[mTASK] ordered In₀.₄Al₀.₆Sb (R3m): theoretical VBM–CBM gap = 1.68 eV
[r²SCAN] InAl₄BSb₆ (P3m1): theoretical VBM–CBM gap = 0.00 eV